| compound | method | computed energy band gap [eV] | experiment |
|---|---|---|---|
| yuanjiangite (AuSn) | LDA (VWN) | 0.00 | band gap = 0 eV (B8_1, a metal, no gap) |